First-principles data

Task: estimate the DFT-r2SCAN result for Si: the Si(001) surface with 2 As, 1 P and 1 H added, structure fc901d.
Answer: E − E_start -0.80 eV